Formula, Space group, Method, Remark, Energy relative to the composition-weighted average of In₆Sb₃Te₂Se and In₆Bi₃Te₂Se in their C2/m forms [meV atom⁻¹]
Bi₂In₆SbSeTe₂, #8, DFT-HSE06, doubtful: the cell and its end members may not have kept one structure, -0.458